Computed values

Within rev-vdW-DF2, the band of the C-C stretch of CH bonded to two C and Ru (the lower in wavenumber of 2 such; one mode per cell) at the reacting site after the step O-H* + RuCp2 → O-Ru(C5H5)* + CpH on hydroxylated α-cristobalite SiO2(101) (single silanols, 4.9 OH/nm²) (1.6 nm² cell) (remark: such values missed their lab check in r2SCAN+rVV10; the product may have lower forms) is found to have a harmonic frequency of 1095 cm⁻¹.